hydroxylated monoclinic ZrO2 (-111) surface with 4.5 bridging OH/nm², after uptake of 1.5 HF/nm², in-plane supercell area: 1.33 nm2 / HSE06//r²SCAN+rVV10 (remark: a rebuilt layer, which a real surface needn't reach) / valence band maximum of the slab relative to vacuum -7.31 eV / lowest unoccupied state of the slab, referenced to the vacuum level -1.82 eV
pseudomorphic rhenium on aluminum (111) / rev-vdW-DF2 (remark: the same calculation in r2SCAN+rVV10 missed its lab check on wetting) / incremental formation energy per atom of layer 1 vs. unstrained bulk metal (negative values indicate wetting) 1.09 eV / layer 2 addition energy per atom, relative to the equilibrium bulk metal -0.44 eV / layer 3 addition energy per atom, relative to the equilibrium bulk metal 0.30 eV / formation energy of the first monolayer per unit area, from the bulk metal and the bare substrate 2.46 J/m2 / per-atom atomization energy of the first adsorbed monolayer, to free atoms and the bare substrate 7.00 eV / energy per film atom to move the first monolayer from on top of the substrate to just below its top layer -1.08 eV
amorphous SiO2 with 4.1 Si-CH3 per nm², etch step (*O)3Si(CH3) + HF(g) → (*O)3SiF + CH4(g) (HF replacing CH3), site with one Si atom initially bonded to three O (1.62, 1.64, 1.67 Å) and one C (1.85 Å), 1.45 nm² surface cell / r²SCAN+rVV10 (remark: one patch of a glass that a learned potential made; one site of one small amorphous model) / ΔZPE of activation from the adsorbed state -0.09 eV / ZPE correction to ETS (referenced to separated reactants) -0.01 eV / zero-point energy correction to the pre-reaction adsorption energy 0.07 eV
polar orthorhombic (Pca21) ZrO2 with Ge on 6.25% of the cation sites, with the dopants filling adjacent cation planes in turn, normal to the polar phase's c axis, stress-free, Zr30Ge2O64 cell / r²SCAN+rVV10 / average QTAIM atomic charge of Ge 2.50 e / average QTAIM atomic charge of Zr 2.69 e / average QTAIM atomic charge of O -1.34 e
bare Mo(110) slab, C atom (in C3H7Si; bonded to 2 H, C and Si) of reacted Si(nPr)Cl3 (split into C3H7Si (on Mo) and 3 × Cl (on Mo)), surface coverage 0.89 nm⁻² / RPBE ΔSCF on r²SCAN+rVV10 geometries (remark: not checked against measurements; other products may be lower) / core-level C 1s binding-energy shift (relative to C bonded to 2 H, C and Si in gaseous Si(nPr)Cl3, after adding the adsorbate-free surface's work function) -2.21 eV
product complex of the gas-phase protolysis Rh(Me-amd)(CO)2 + HCOOH → Rh(HCOO)(CO)2 + HMe-amd, singlet; HMe-amd: N,N'-dimethylacetamidine, Me-amd: N,N'-dimethylacetamidinate / ωB97X-D3(BJ) / ΔS with respect to the free reactants at 298 K and 1 bar -168.9 J/(mol K) / net Hirshfeld charge on the first reactant moiety 0.33 e
polar orthorhombic (Pca21) ZrO2 with La on 6.25% of the cation sites, Al on 6.25% of the cation sites and compensating vacancies on 3.12% of the O sites, stress-free, one quasi-random Zr28La2Al2O62 cell / r²SCAN+rVV10 (remark: the polar phase is strongly distorted) / V/N_cation 34.45 Å^3 / mean polar shift of the anions from ideal fluorite positions 0.211 Å
MoF6 on hydroxyl-covered monoclinic HfO2 (-111) with μ1-OH, bridging OH and H2O densities of 2.3, 2.3 and 2.3 nm⁻², respectively, not dissociated, surface concentration 0.76E14 cm-2 / r²SCAN+rVV10 (remark: a bond of the surface opens) / E_def,surf 2.61 eV / adsorbate distortion energy 4.54 eV / interaction energy (E_int) of the distorted fragments, adsorbate and surface -9.82 eV / Ec^nl contribution to E_ads -0.60 eV
clean AlN(10-10) surface, O atom (in ClMoO2; bonded to Mo, and to Al of the surface) of the adsorbed product of the step MoO2Cl2 → MoO2Cl* + Cl*, surface coverage 1.08 nm⁻² / r²SCAN+rVV10 (remark: the product may have lower forms) / O–Mo bond length 1.83 Å / adsorbate–substrate bond distance d(O–Al) 1.76 Å / height above the topmost non-hydrogen atom of the adsorbate-free surface 1.7 Å
gas-phase dissociative electron attachment e⁻ + GeHMe2Cl → GeHMeCl⁻ + CH3 / ωB97M-V//ωB97X-D3(BJ) (remark: not checked against measurements) / thermochemical threshold Eth(0 K) 1.25 eV
prereaction complex for the ligand exchange MoO2F2(g) + AlCl3(g) → MoO2ClF(g) + AlCl2F(g), S = 0 / PW6B95-D3(BJ)//ωB97X-D3(BJ) (remark: not checked against measurements) / enthalpy relative to the separated reactants at 298 K -102.9 kJ mol⁻¹
Ruddlesden–Popper (RP) compound Sr4Ti3O10, (001) film clamped to the lattice of SrVO3, space group Cmce, the ideal Ruddlesden-Popper cell's axes a ≤ b / PBEsol on r²SCAN+rVV10 geometries (remark: this method missed its lab check) / high-frequency dielectric constant along a 5.80 / ion-clamped dielectric constant along b 5.80 / optical permittivity ε∞ along c 5.45
MoOCl4 on Si-terminated tetragonal MoSi2(112) in the presence of preadsorbed molybdenum (19.4 × 10¹⁴ atoms/cm²), periodic surface cell of 1.24 square nanometres / RPBE//rev-vdW-DF2 (remark: the same calculation in rev-vdW-DF2 missed its lab check on clean surfaces; the surface itself rearranges; the layer rearranges into a lower form than its reference; an adsorbed state may be short-lived; it may split as it lands) / surface binding energy of the adsorbate, Eb (negative if bound) -5.84 eV
Cl-covered Ge(110), reaction SiH4(g) + Cl* → H* + SiH3Cl(g) (exchange with a surface group; the two bonds swap partners) at a surface Ge atom, 1.36 nm² cell / r²SCAN+rVV10 (remark: includes the strain of a crowded layer) / zero-point vibrational energy (ZPVE) correction to the barrier height, measured from the adsorbed state 0.01 eV / zero-point vibrational energy (ZPVE) correction to the TS energy, relative to the separated reactants 0.03 eV / ΔZPE_ads before reaction 0.02 eV / ZPE(separated products) − ZPE(separated reactants) 0.03 eV
bare RuAl(110), O atom (in C2CoNO3; bonded to N) of reacted Co(CO)3(NO) (split into C2CoNO3 (on Al and Ru) and CO (on Ru)), coverage 1.00 per nm² / RPBE ΔSCF on r²SCAN+rVV10 geometries (remark: not checked against measurements; other products may be lower) / O 1s BE shift (after adding the work function of the surface without adsorbates, reference: O attached to N in Co(CO)3(NO) vapor) -4.47 eV
N(CH3)2 transfer from adsorbed Al(N(CH3)2)F to the Al/Co-terminated CoAl(110) surface leaving adsorbed AlF / harmonic transition-state theory on RPBE//rev-vdW-DF2 / log10 of the forward rate constant in s⁻¹ at 200 °C 5.1 / log10 of the forward rate constant in s⁻¹ at 300 °C 6.4 / log10 of the forward rate constant in s⁻¹ at 400 °C 7.2 / base-10 logarithm of the per-site reverse rate constant in s⁻¹ at 300 °C and unit coverages 9.5
selenium–niobium neutral-atom pair in isolation, lowest state found, referenced to the free atoms / scalar-relativistic CCSD(T) (remark: not checked against measurements; less sure, as one determinant describes the pair poorly) / pair potential V(r) at r = 1.2 Å 72.49 eV
hydrogenated amorphous silicon, with 10% H (modelled as H12Si108), reaction Si-Si + NH3 → Si-NH2 + H-Si of one molecule with one Si-Si bond, at one 2.49 Å bond picked for a low transition state, with the attacked Si bonded to 4 Si, and the leaving Si to 4 Si at angles of 82°, 111° and 132° to the bond / rev-vdW-DF2 on r²SCAN+rVV10 geometries (remark: barely checked against measurements; a learned potential made the glass; some cells of the glass have a lower form; probably about 0.2 eV too low, to judge by coupled cluster on molecules; the highest of 2 saddles) / energy of the transition state with respect to the separated reactants (free molecule and glass) 0.63 eV
gas-phase dissociation AlCl2(NMe2) → AlCl(NMe2) + Cl / B2GP-PLYP-D3(BJ)//ωB97X-D3(BJ) (remark: not checked against measurements) / bond dissociation energy at 0 K 5.05 eV
2-cation-layer unsupported (001) slab of anatase TiO2 (space group I41/amd), unpassivated / r²SCAN+rVV10 (remark: not checked against measurements; the k-mesh can miss a band edge) / E_vac − E_VBM averaged over both surfaces 6.96 eV / EA (average of both surfaces) 3.96 eV / theoretical E_gap (counting any surface states) 3.0 eV
hydroxylated wurtzite ZnO(0001) (5.6 bridging OH/nm²), O atom (in CH3O3S; bonded to S, and to Zn of the surface; accepting an H bond from O; one of 3 alike) of the adsorbed product of the step OH* + MeSO3H → O3SMe* + H2O, surface coverage 0.92 nm⁻² / r²SCAN+rVV10 (remark: the slab has an unscreened polarization field; the product may have lower forms) / O–S bond length 1.47 Å / adsorbate–substrate bond distance d(O–Zn) 2.15 Å / H···acceptor distance of the hydrogen bond accepted from O 2.01 Å / height above the topmost non-hydrogen atom of the adsorbate-free surface 0.7 Å
H interstitial in 3:1:2 (In:Sn:Zn) amorphous In-Sn-Zn oxide, 145-atom supercell, sample 1 / HISS + transition-state theory with r²SCAN prefactors (remark: a learned potential made the glass; the activation energy is too high, to judge by measurements) / Ea(D) of the defect (q = +1, 100–400 °C) 1.14 eV / log10 D0 (cm²/s), q = +1, 100–400 °C -2.2
clean Si(001)-2×1, strained by +3.0% in its plane, reaction SiH2Cl2(g) → SiHCl2* + H* (dissociative adsorption) at the two atoms of one dimer (bare Si and bare Si), 2.51 nm² cell / transition-state theory on r²SCAN+rVV10 (remark: this method missed its lab check on barriers) / log10 r (r in s⁻¹ per free site), from the gas phase at 1 Torr and 400 °C 2.9 / log10 r (r in s⁻¹ per free site), from the gas phase at 1 Torr and 600 °C 2.5 / log10 r (r in s⁻¹ per free site), from the gas phase at 1 Torr and 800 °C 2.4 / log10 r (r in s⁻¹ per free site), from the gas phase at 1 Torr and 1000 °C 2.3 / log10 of the rate constant in s⁻¹ from the adsorbed state at 400 °C 10.6 / log10 of the rate constant in s⁻¹ from the adsorbed state at 600 °C 10.8
Pt(CH3)(ad) + H(ad) → Pt(ad) + CH4(ad) on Pt(111) / rev-vdW-DF2 (remark: this method missed its lab check; the saddle is only one stage's, and another may be higher; DFT didn't follow the whole path) / activation energy relative to the separately adsorbed reactants 0.47 eV